[optB86b-vdW] bilayer of ZrSSe (S-Zr-Se from the bottom) on GaSe in AbbA AbC stacking, site letters run upward, cations lowercase and anions uppercase, layers constrained to equal in-plane lattice constants (remark: not checked against measurements; sensitive to the choice of valence shells): energy relative to AbbA BcA stacking = 70.51 meV per unit cell, interlayer spacing between the facing atomic planes = 3.618 Å